We ran Boltzmann equation in r²SCAN+rVV10 on Hg4CdSe5 (I-4m2, #119) and found that its mean relative phonon linewidth at room temperature (BTE, r2SCAN) is 15.49 %. When La2ZnO4 (P4_2/ncm, #138) (temperature: 300) is calculated with Boltzmann equation in r²SCAN, the mean relative phonon linewidth at room temperature (BTE, r2SCAN) is 22.53 %. When CsK(ClO4)2 (R-3m, #166) is calculated with Boltzmann equation in r²SCAN, the mean relative phonon linewidth at room temperature (BTE, r2SCAN) is 55.70 %. We ran Boltzmann equation in r²SCAN+rVV10 on Ag2GeS3 (Cmc2_1, #36) and found that its mean relative phonon linewidth at room temperature (BTE, r2SCAN) is 19.30 %. We ran Boltzmann equation in r²SCAN on Na2Sn2Se5 (Pbca) and found that its mean relative phonon linewidth at room temperature (BTE, r2SCAN) is 9.04 %. When Li3La7Fe2O16 (Cm, #8) is calculated with Boltzmann equation in r²SCAN, the mean relative phonon linewidth at room temperature (BTE, r2SCAN) is 14.30 %. When In3SnI5 (P2_12_12_1, #19) is calculated with Boltzmann equation in r²SCAN+rVV10, the mean relative phonon linewidth at room temperature (BTE, r2SCAN) is 29.56 %. When MgHg2Se3 (Imm2, #44) is calculated with Boltzmann equation in r²SCAN+rVV10, the mean relative phonon linewidth at room temperature (BTE, r2SCAN) is 9.22 %.